Calculated properties

We ran r²SCAN on an O atom (bonded to 3 In; 3.53 Å from the defect) at an O vacancy (charge 0; the missing O was bonded to 4 In; nearest metals In at 1.6 Å, In at 1.9 Å, In at 2.0 Å, In at 2.7 Å and In at 3.6 Å) in amorphous oxide with a metal composition of In:Ga:Zn = 4:1:1 (remark: such values missed their lab check; a learned potential made the glass) and found that its quadrupole coupling C_Q of ¹⁷O is 3.60 MHz and its field-gradient asymmetry η is 0.61.

We ran r²SCAN on an O atom (bonded to 3 In and 1 Ga at 1.85 to 2.49 Å) in non-crystalline In-Ga oxide of metal composition In:Ga = 1:1 (defect-free, melt-quenched sample 5) (remark: such values missed their lab check; a learned potential made the glass) and found that its quadrupole coupling C_Q of ¹⁷O is 3.75 MHz and its field-gradient asymmetry η is 0.47.